Relaxed structures from a DFT study of P on Si's site at the C core of the Lomer edge dislocation in SiC (F-43m)

They can include metastable forms and reference structures, such as a clean host or a free molecule. Learned potentials proposed many of the starting structures, and made any amorphous part.

The defect in the dipole's cell (C280PSi279, charge -1), relaxed in r2SCAN:
560
Lattice="15.3561 -15.482 -1.5404 15.3562 15.482 1.5401 0 0 12.3218" pbc="T T T"
Si 15.308 -13.821 0
C 13.894 -12.656 0.001
C 16.96 -12.726 0.001
Si 15.749 -9.398 0.001
Si 18.83 -9.444 0.001
Si 12.736 -9.319 0
Si 9.728 -9.201 0
C 20.431 -8.356 0.001
C 14.274 -8.269 0
C 17.313 -8.308 0.001
C 8.186 -8.195 0
C 11.269 -8.209 0
Si 6.649 -5.158 0
Si 9.728 -5.157 0
Si 12.74 -5.068 0
Si 15.737 -4.989 0.001
Si 18.825 -4.953 0.001
Si 21.965 -4.889 0.001
Si 25.116 -4.888 0
C 8.188 -4.176 0
C 5.178 -4.057 0.001
C 11.199 -4.058 0
C 14.169 -3.907 0
C 17.22 -3.862 0.001
C 20.342 -3.794 0.001
C 26.745 -3.789 0
C 23.543 -3.694 0.001
Si 7.041 -1.036 0
Si 9.341 -1.037 0
Si 4.178 -0.675 0.001
Si 12.205 -0.675 0
Si 1.127 -0.583 0.001
Si 15.257 -0.584 0
Si 18.36 -0.522 0
Si 28.739 -0.522 -0.002
Si 21.555 -0.38 0.003
Si 25.559 -0.372 0.009
C 15.066 -14.905 1.541
Si 14.074 -11.568 1.542
Si 17.124 -11.632 1.542
C 18.757 -10.563 1.542
C 15.659 -10.493 1.541
C 12.668 -10.386 1.533
Si 8.187 -7.179 1.541
Si 11.274 -7.183 1.54
Si 14.289 -7.195 1.54
Si 17.328 -7.192 1.541
Si 20.436 -7.203 1.541
Si 23.542 -7.207 1.54
C 6.64 -6.176 1.54
C 9.735 -6.176 1.54
C 12.779 -6.119 1.54
C 15.789 -6.085 1.541
C 18.868 -6.078 1.541
C 21.988 -6.04 1.541
Si 8.19 -3.172 1.54
Si 5.251 -3.014 1.541
Si 11.13 -3.013 1.54
Si 14.047 -2.819 1.541
Si 17.101 -2.756 1.541
Si 20.254 -2.668 1.542
Si 26.835 -2.67 1.54
Si 23.537 -2.541 1.541
C 6.773 -2.047 1.54
C 9.606 -2.048 1.54
C 3.93 -1.757 1.541
C 12.451 -1.758 1.54
C 15.473 -1.671 1.54
C 18.569 -1.613 1.541
C 28.528 -1.611 1.54
C 21.781 -1.484 1.541
C 25.319 -1.475 1.54
Si 6.237 1.437 1.541
Si 10.146 1.435 1.539
Si 3.046 1.599 1.541
Si 13.33 1.598 1.539
Si 16.416 1.661 1.54
Si 27.651 1.735 1.54
Si 19.431 1.756 1.54
Si 22.228 2.069 1.541
P 24.802 2.107 1.54
C 8.184 2.409 1.54
C 4.776 2.654 1.542
C 11.598 2.656 1.538
C 14.765 2.759 1.538
C 17.818 2.831 1.539
C 26.329 3.001 1.54
C 20.704 3.051 1.541
C 23.563 3.292 1.541
Si 6.622 5.943 1.541
Si 9.751 5.942 1.54
Si 12.899 6.038 1.539
Si 15.978 6.084 1.539
Si 18.988 6.162 1.54
Si 21.999 6.279 1.541
C 8.187 7.108 1.54
C 11.297 7.129 1.539
C 14.415 7.179 1.539
C 17.452 7.218 1.54
C 20.459 7.274 1.541
Si 18.995 10.412 1.541
Si 12.906 10.53 1.539
Si 15.996 10.493 1.54
C 14.514 11.623 1.54
C 17.566 11.577 1.54
C 24.377 1.101 3.035
Si 15.319 -13.82 3.082
C 13.917 -12.653 3.082
C 16.969 -12.725 3.082
Si 15.75 -9.398 3.081
Si 18.831 -9.444 3.082
Si 12.737 -9.321 3.08
Si 9.728 -9.204 3.084
C 20.432 -8.356 3.081
C 14.274 -8.27 3.078
C 17.314 -8.308 3.081
C 8.186 -8.197 3.079
C 11.269 -8.21 3.079
Si 6.649 -5.159 3.081
Si 9.728 -5.158 3.081
Si 12.74 -5.069 3.08
Si 15.738 -4.989 3.081
Si 18.825 -4.953 3.082
Si 21.965 -4.889 3.081
Si 25.116 -4.888 3.08
C 8.188 -4.177 3.08
C 5.178 -4.058 3.081
C 11.199 -4.059 3.08
C 14.169 -3.907 3.081
C 17.22 -3.862 3.081
C 20.343 -3.794 3.081
C 26.745 -3.789 3.08
C 23.543 -3.694 3.081
Si 7.041 -1.036 3.081
Si 9.342 -1.037 3.08
Si 4.179 -0.675 3.081
Si 12.205 -0.675 3.08
Si 1.127 -0.583 3.081
Si 15.257 -0.584 3.081
Si 18.36 -0.522 3.081
Si 28.739 -0.522 3.082
Si 21.555 -0.38 3.08
Si 25.559 -0.372 3.072
C 5.896 0.377 3.081
C 10.482 0.376 3.079
C 2.797 0.516 3.082
C 13.582 0.516 3.079
C 16.671 0.577 3.08
C 19.769 0.675 3.08
C 27.329 0.672 3.083
C 22.737 1.074 3.072
Si 8.187 3.58 3.08
Si 4.908 3.762 3.082
Si 11.467 3.763 3.079
Si 14.605 3.851 3.079
Si 17.651 3.915 3.08
Si 20.6 4.097 3.084
Si 26.47 4.099 3.096
Si 23.541 4.292 3.098
C 6.594 4.781 3.081
C 9.777 4.781 3.079
C 12.97 4.922 3.078
C 16.065 4.994 3.079
C 19.052 5.107 3.08
C 22.013 5.261 3.074
C 25.07 5.265 3.077
Si 11.293 8.279 3.08
Si 14.402 8.29 3.079
Si 17.44 8.287 3.08
Si 20.456 8.297 3.081
C 9.741 9.445 3.08
C 12.861 9.409 3.08
C 15.941 9.401 3.08
C 18.952 9.364 3.081
Si 14.636 12.723 3.08
Si 17.69 12.662 3.081
C 16.266 13.813 3.081
C 15.068 -14.905 4.622
Si 14.079 -11.564 4.623
Si 17.128 -11.631 4.622
C 18.76 -10.562 4.622
C 15.665 -10.491 4.622
C 12.678 -10.376 4.621
Si 8.187 -7.182 4.621
Si 11.274 -7.185 4.621
Si 14.29 -7.196 4.62
Si 17.329 -7.192 4.622
Si 20.436 -7.203 4.622
Si 23.543 -7.207 4.621
C 6.64 -6.177 4.62
C 9.735 -6.178 4.62
C 12.779 -6.12 4.62
C 15.789 -6.085 4.621
C 18.869 -6.078 4.622
C 21.989 -6.039 4.622
Si 8.19 -3.172 4.621
Si 5.251 -3.014 4.621
Si 11.129 -3.014 4.621
Si 14.047 -2.819 4.621
Si 17.1 -2.757 4.622
Si 20.254 -2.666 4.622
Si 26.83 -2.663 4.617
Si 23.534 -2.536 4.62
C 6.773 -2.048 4.621
C 9.606 -2.049 4.62
C 3.93 -1.757 4.621
C 12.451 -1.759 4.62
C 15.472 -1.671 4.621
C 18.567 -1.614 4.621
C 28.527 -1.61 4.621
C 21.777 -1.48 4.621
C 25.309 -1.464 4.614
Si 6.239 1.437 4.621
Si 10.146 1.435 4.62
Si 3.051 1.599 4.622
Si 13.329 1.599 4.619
Si 16.414 1.662 4.621
Si 19.431 1.756 4.622
Si 27.658 1.756 4.626
Si 22.249 2.083 4.627
Si 24.837 2.097 4.631
C 8.185 2.409 4.62
C 4.78 2.654 4.622
C 11.597 2.656 4.619
C 14.764 2.759 4.619
C 17.815 2.83 4.62
C 20.701 3.046 4.621
C 26.39 3.046 4.624
C 23.542 3.32 4.624
Si 6.623 5.943 4.621
Si 9.751 5.942 4.62
Si 12.899 6.038 4.619
Si 15.978 6.084 4.62
Si 18.988 6.162 4.621
Si 22 6.274 4.621
C 8.187 7.109 4.621
C 11.297 7.129 4.62
C 14.415 7.179 4.619
C 17.452 7.218 4.62
C 20.46 7.272 4.619
Si 18.995 10.412 4.621
Si 12.906 10.53 4.62
Si 15.996 10.493 4.62
C 14.514 11.623 4.621
C 17.566 11.577 4.621
Si 15.319 -13.819 6.161
C 13.918 -12.652 6.162
C 16.97 -12.725 6.162
Si 15.752 -9.397 6.162
Si 18.832 -9.443 6.162
Si 12.741 -9.317 6.161
Si 9.729 -9.205 6.161
C 20.433 -8.355 6.162
C 14.278 -8.266 6.161
C 17.315 -8.307 6.162
C 8.186 -8.197 6.161
C 11.271 -8.209 6.161
Si 6.649 -5.16 6.161
Si 9.728 -5.159 6.161
Si 12.739 -5.07 6.161
Si 15.737 -4.99 6.162
Si 18.825 -4.952 6.162
Si 21.965 -4.888 6.161
Si 25.115 -4.886 6.16
C 8.188 -4.178 6.161
C 5.178 -4.058 6.161
C 11.199 -4.06 6.161
C 14.168 -3.908 6.161
C 17.219 -3.862 6.162
C 20.342 -3.793 6.162
C 26.742 -3.785 6.159
C 23.543 -3.692 6.16
Si 7.041 -1.036 6.161
Si 9.341 -1.037 6.16
Si 4.179 -0.675 6.162
Si 12.204 -0.675 6.16
Si 1.127 -0.583 6.162
Si 15.254 -0.584 6.161
Si 18.355 -0.521 6.162
Si 28.735 -0.518 6.162
Si 21.544 -0.375 6.163
Si 25.537 -0.371 6.162
C 5.897 0.377 6.162
C 10.482 0.376 6.16
C 2.799 0.516 6.162
C 13.581 0.516 6.159
C 16.667 0.577 6.16
C 19.76 0.674 6.161
C 27.329 0.675 6.162
C 22.721 1.066 6.161
C 24.358 1.064 6.151
Si 8.188 3.58 6.161
Si 4.91 3.762 6.162
Si 11.467 3.763 6.159
Si 14.604 3.851 6.159
Si 17.65 3.916 6.16
Si 20.602 4.097 6.163
Si 26.482 4.102 6.166
Si 23.54 4.289 6.167
C 6.595 4.782 6.162
C 9.777 4.781 6.16
C 12.969 4.923 6.159
C 16.064 4.994 6.159
C 19.051 5.107 6.161
C 22.011 5.267 6.161
C 25.073 5.267 6.161
Si 11.292 8.28 6.16
Si 14.401 8.29 6.16
Si 17.44 8.286 6.161
Si 20.457 8.295 6.16
C 9.741 9.445 6.161
C 12.861 9.409 6.16
C 15.941 9.401 6.16
C 18.953 9.364 6.16
Si 14.635 12.724 6.161
Si 17.69 12.662 6.161
C 16.266 13.813 6.161
C 15.068 -14.905 7.702
Si 14.079 -11.564 7.701
Si 17.127 -11.631 7.702
C 18.76 -10.562 7.703
C 15.665 -10.491 7.702
C 12.678 -10.376 7.701
Si 8.187 -7.181 7.701
Si 11.274 -7.185 7.701
Si 14.29 -7.195 7.703
Si 17.329 -7.192 7.703
Si 20.436 -7.202 7.702
Si 23.542 -7.206 7.701
C 6.64 -6.177 7.702
C 9.735 -6.178 7.702
C 12.779 -6.12 7.702
C 15.789 -6.085 7.703
C 18.869 -6.077 7.703
C 21.989 -6.038 7.702
Si 8.19 -3.172 7.701
Si 5.251 -3.014 7.701
Si 11.129 -3.014 7.701
Si 14.046 -2.819 7.701
Si 17.099 -2.757 7.702
Si 20.253 -2.666 7.703
Si 26.829 -2.665 7.701
Si 23.536 -2.536 7.702
C 6.773 -2.048 7.701
C 9.606 -2.049 7.701
C 3.93 -1.758 7.702
C 12.45 -1.759 7.7
C 15.471 -1.671 7.701
C 18.566 -1.614 7.702
C 28.526 -1.61 7.701
C 21.775 -1.482 7.702
C 25.312 -1.477 7.701
Si 6.239 1.437 7.702
Si 10.145 1.435 7.7
Si 3.052 1.599 7.702
Si 13.328 1.599 7.7
Si 16.413 1.662 7.701
Si 19.429 1.757 7.701
Si 27.655 1.758 7.701
Si 22.247 2.082 7.702
Si 24.832 2.084 7.701
C 8.185 2.409 7.701
C 4.78 2.654 7.703
C 11.597 2.656 7.699
C 14.763 2.759 7.699
C 17.813 2.831 7.7
C 20.698 3.047 7.702
C 26.386 3.045 7.701
C 23.542 3.317 7.702
Si 6.623 5.943 7.702
Si 9.751 5.942 7.701
Si 12.898 6.038 7.7
Si 15.977 6.085 7.7
Si 18.988 6.162 7.701
Si 21.998 6.276 7.702
C 8.187 7.109 7.701
C 11.297 7.129 7.7
C 14.414 7.18 7.7
C 17.452 7.218 7.701
C 20.459 7.274 7.701
Si 18.995 10.411 7.701
Si 12.904 10.533 7.7
Si 15.996 10.493 7.701
C 14.514 11.624 7.701
C 17.566 11.576 7.701
Si 15.319 -13.82 9.24
C 13.917 -12.653 9.241
C 16.969 -12.726 9.242
Si 15.75 -9.398 9.243
Si 18.831 -9.444 9.243
Si 12.737 -9.321 9.242
Si 9.728 -9.204 9.239
C 20.432 -8.356 9.242
C 14.274 -8.27 9.245
C 17.314 -8.308 9.243
C 8.186 -8.197 9.243
C 11.269 -8.21 9.243
Si 6.649 -5.159 9.242
Si 9.728 -5.158 9.241
Si 12.739 -5.069 9.241
Si 15.737 -4.989 9.243
Si 18.825 -4.952 9.243
Si 21.965 -4.888 9.243
Si 25.115 -4.886 9.242
C 8.188 -4.177 9.241
C 5.178 -4.058 9.242
C 11.199 -4.059 9.241
C 14.168 -3.907 9.242
C 17.219 -3.862 9.242
C 20.342 -3.793 9.243
C 26.742 -3.785 9.243
C 23.542 -3.692 9.243
Si 7.041 -1.036 9.241
Si 9.341 -1.037 9.241
Si 4.179 -0.675 9.242
Si 12.204 -0.675 9.241
Si 1.127 -0.583 9.242
Si 15.254 -0.584 9.241
Si 18.355 -0.521 9.242
Si 28.735 -0.518 9.24
Si 21.544 -0.375 9.242
Si 25.537 -0.371 9.241
C 5.897 0.377 9.242
C 10.482 0.377 9.24
C 2.799 0.516 9.243
C 13.581 0.516 9.239
C 16.667 0.577 9.241
C 19.76 0.674 9.241
C 27.328 0.675 9.242
C 22.721 1.066 9.244
Si 8.188 3.58 9.241
Si 4.91 3.762 9.243
Si 11.467 3.763 9.24
Si 14.604 3.851 9.24
Si 17.65 3.916 9.24
Si 20.602 4.097 9.241
Si 26.481 4.102 9.236
Si 23.54 4.289 9.236
C 6.595 4.782 9.242
C 9.777 4.781 9.24
C 12.969 4.923 9.239
C 16.064 4.994 9.24
C 19.051 5.107 9.242
C 22.011 5.267 9.242
C 25.073 5.267 9.241
Si 11.292 8.281 9.241
Si 14.401 8.291 9.24
Si 17.44 8.286 9.241
Si 20.456 8.295 9.242
C 9.741 9.447 9.241
C 12.859 9.411 9.241
C 15.941 9.401 9.241
C 18.953 9.364 9.242
Si 14.634 12.724 9.241
Si 17.69 12.662 9.241
C 16.266 13.813 9.241
C 24.358 1.064 9.251
C 15.066 -14.905 10.782
Si 14.074 -11.568 10.781
Si 17.124 -11.632 10.782
C 18.757 -10.563 10.783
C 15.659 -10.493 10.783
C 12.668 -10.386 10.789
Si 8.187 -7.179 10.782
Si 11.274 -7.183 10.782
Si 14.289 -7.195 10.783
Si 17.328 -7.192 10.783
Si 20.436 -7.203 10.783
Si 23.542 -7.207 10.782
C 6.64 -6.176 10.782
C 9.735 -6.176 10.782
C 12.778 -6.119 10.782
C 15.789 -6.085 10.783
C 18.868 -6.078 10.783
C 21.988 -6.039 10.783
Si 8.19 -3.172 10.782
Si 5.251 -3.013 10.782
Si 11.129 -3.013 10.781
Si 14.047 -2.819 10.782
Si 17.1 -2.756 10.783
Si 20.253 -2.666 10.784
Si 26.83 -2.663 10.784
Si 23.534 -2.536 10.784
C 6.773 -2.047 10.782
C 9.606 -2.048 10.781
C 3.929 -1.757 10.782
C 12.451 -1.758 10.781
C 15.472 -1.671 10.782
C 18.567 -1.613 10.782
C 28.527 -1.61 10.781
C 21.777 -1.48 10.784
C 25.309 -1.464 10.789
Si 6.239 1.437 10.782
Si 10.146 1.435 10.781
Si 3.051 1.599 10.782
Si 13.329 1.599 10.78
Si 16.414 1.662 10.781
Si 19.431 1.757 10.78
Si 27.658 1.756 10.777
Si 22.249 2.083 10.777
Si 24.837 2.097 10.771
C 8.185 2.409 10.781
C 4.779 2.654 10.783
C 11.597 2.656 10.779
C 14.764 2.759 10.78
C 17.815 2.831 10.78
C 20.7 3.047 10.783
C 26.39 3.046 10.778
C 23.542 3.32 10.779
Si 6.623 5.943 10.782
Si 9.751 5.942 10.781
Si 12.898 6.038 10.78
Si 15.977 6.085 10.78
Si 18.987 6.162 10.781
Si 22 6.274 10.782
C 8.187 7.109 10.782
C 11.297 7.129 10.78
C 14.414 7.18 10.78
C 17.452 7.218 10.782
C 20.46 7.272 10.784
Si 18.994 10.412 10.782
Si 12.904 10.533 10.782
Si 15.996 10.493 10.781
C 14.514 11.624 10.781
C 17.565 11.577 10.782
C 5.896 0.377 12.323
C 10.482 0.376 12.321
C 2.797 0.516 12.323
C 13.582 0.516 12.32
C 16.67 0.577 12.321
C 19.769 0.675 12.321
C 27.329 0.672 12.321
C 22.736 1.074 12.332
Si 8.187 3.58 12.322
Si 4.908 3.762 12.323
Si 11.467 3.763 12.32
Si 14.605 3.851 12.32
Si 17.651 3.915 12.32
Si 20.6 4.097 12.319
Si 26.47 4.099 12.306
Si 23.541 4.292 12.305
C 6.594 4.781 12.323
C 9.777 4.781 12.321
C 12.97 4.922 12.32
C 16.065 4.994 12.32
C 19.052 5.107 12.322
C 22.014 5.261 12.33
C 25.07 5.265 12.325
Si 11.292 8.28 12.321
Si 14.401 8.29 12.321
Si 17.44 8.287 12.322
Si 20.456 8.297 12.322
C 9.741 9.445 12.322
C 12.861 9.409 12.321
C 15.941 9.401 12.321
C 18.952 9.364 12.322
Si 14.635 12.724 12.321
Si 17.69 12.662 12.322
C 16.265 13.813 12.322
C 24.376 1.1 12.367
